First-principles data

AlCpI adsorbed on Al-terminated Al3Ti(110); rev-vdW-DF2; shortest bond from adsorbate Al to surface Ti 2.58 Å; shortest bond from adsorbate Al to surface Al 2.87 Å; shortest bond from adsorbate I to surface Al 2.81 Å; longest Al-C bond length within the adsorbate 2.51 Å; longest C-C bond length within the adsorbate 1.45 Å; Al-I bond length within the adsorbate 2.83 Å
atomic Al adsorbed on Al-terminated γ-TiAl(110); rev-vdW-DF2; shortest bond from adsorbate Al to surface Ti 2.68 Å; shortest bond from adsorbate Al to surface Al 2.79 Å